{"formula": "one C atom on unsupported monolayer graphene containing a six-atom ring vacancy with substitutional N at its 6 edge sites", "xc": "r²SCAN+rVV10", "remark": "barely checked against measurements", "energy relative to an adatom on the pristine sheet (at its deepest site) [eV]": -3.05}
{"formula": "one F atom on free-standing monolayer 1H-MoS2 with O in place of one S of the upper face", "xc": "r²SCAN+rVV10", "remark": "r2SCAN+rVV10 missed the one such barrier measured", "energy relative to an adatom on the pristine sheet (at the transition state for passing through) [eV]": 3.12}
{"formula": "one Ta atom on free-standing monolayer 1T-SnS2 with two S vacancies, one in each face and as close as they can be", "xc": "HSE06+rVV10 on r²SCAN+rVV10 geometries", "remark": "the same calculation in r2SCAN+rVV10 missed its lab check", "energy relative to an adatom on the pristine sheet (at the transition state for passing through) [eV]": 0.43}
{"formula": "single chlorine atom on a suspended graphene membrane with one carbon atom missing", "xc": "RPBE-D3(0) on r²SCAN+rVV10 geometries", "remark": "r2SCAN+rVV10 missed the one such barrier measured; partly strain, at r2SCAN+rVV10's lattice constant", "energy relative to an adatom on the pristine sheet (at the transition state for passing through) [eV]": 2.43}
{"formula": "one Br atom on unsupported monolayer graphene containing a six-atom ring vacancy with substitutional O at its 6 edge sites", "xc": "r²SCAN+rVV10", "remark": "r2SCAN+rVV10 missed the one such barrier measured", "energy relative to an adatom on the pristine sheet (at the transition state for passing through) [eV]": 1.14}